Calculated properties

We ran PBEsol+DMFT on Cu₂RhTi [I4/mmm, #139] and found that its largest persistent d-electron local moment in the paramagnet is 0.103 Bohr magnetons, its max. instantaneous d moment is 1.603 Bohr magnetons and its quasiparticle mass renormalization is 1.095.
When C11b Cr2Al [I4/mmm] (+2% uniaxial strain along [100], other dimensions held) is calculated with GGA-PBEsol, the density of states within about 0.2 eV of the Fermi energy is 0.864 states/eV per atom, the mean Fermi speed is 2.692 10⁵ m/s, the strain-induced change in total energy is 5.338 meV/atom and the uniaxial stress (tension positive) is 6.822 GPa.
We ran GGA-PBEsol on CuGe [Immm, #71] and found that its density of states within about 0.2 eV of the Fermi energy is 0.330 states/eV per atom and its mean Fermi speed is 8.058 10⁵ m/s.
When scrutinyite (plumbic oxide) (under uniaxial strain of -0.8% in the [100] direction) is calculated with MACE-MPA-0 (machine-learned potential), the strain-induced change in total energy is 0.215 meV/atom and the uniaxial stress (tension positive) is -0.589 GPa.